Calculated properties

Within DFT-r2SCAN, Y substituting for Hf in HfNbTi3C5 (I4mm) (1 in 5) is found to have a cell length a of 3.154 angstrom, a c-axis lattice parameter of 22.13 angstrom, a mean distance between the dopant and its 6 nearest neighbours of 2.323 angstrom and a change in cell volume per atom of 1.058 %. Within DFT-r2SCAN, Sr2Au3ZnGa4 (P-4m2) is found to have a cell length a of 4.454 angstrom and a c-axis lattice parameter of 10.62 angstrom. Within DFT-r2SCAN, Zn substituting for Cd (ZnCd) (next to 4 Te) in Cd3Hg2STe4 (P1) (substitution level 1/9) is found to have a cell length a of 4.528 angstrom, a unit-cell parameter b of 6.372 angstrom, a c-axis lattice parameter of 11.98 angstrom, a mean distance between the dopant and its 4 nearest neighbours of 2.654 angstrom and a change in cell volume per atom of -1.380 %. Fe3Pt4Ni2 (C2/m) was studied in DFT-r2SCAN, where its cell length a equals 8.295 angstrom, its unit-cell parameter b equals 3.831 angstrom, its c-axis lattice parameter equals 7.952 angstrom, its ρ equals 14.67 g/cm^3, its mean NN distance equals 2.587 angstrom and its lattice parameter β (conventional cell) equals 107.4 degrees. Within DFT-r2SCAN, Mn6Co5Pt (Immm) is found to have a cell length a of 4.090 angstrom, a unit-cell parameter b of 5.800 angstrom, a c-axis lattice parameter of 12.25 angstrom, a ρ of 9.363 g/cm^3, a mean NN distance of 2.462 angstrom and a minimum atomic pair distance r_min of 2.447 angstrom. Al substituting for Ge (AlGe) (site 7 of 7) in Ge7Si (Pm) (substitution level 1/28) was studied in DFT-r2SCAN, where its cell length a equals 6.585 angstrom, its unit-cell parameter b equals 3.962 angstrom, its c-axis lattice parameter equals 6.893 angstrom, its mean distance between the dopant and its 4 nearest neighbours equals 2.454 angstrom and its change in cell volume per atom equals 0.323 %. Ga substituting for Ge (GaGe) in Sn2GeSi2 (C2/m) (substitution level 1/6) was studied in DFT-r2SCAN, where its cell length a equals 7.208 angstrom, its unit-cell parameter b equals 4.161 angstrom, its c-axis lattice parameter equals 17.59 angstrom, its mean distance between the dopant and its 4 nearest neighbours equals 2.523 angstrom and its change in cell volume per atom equals -0.322 %. Within DFT-r2SCAN, Rb5Cl4I (C2/m) is found to have a cell length a of 15.85 angstrom, a unit-cell parameter b of 4.785 angstrom, a c-axis lattice parameter of 11.74 angstrom, a ρ of 2.980 g/cm^3, a mean NN distance of 3.310 angstrom and a lattice parameter β (conventional cell) of 119.4 degrees.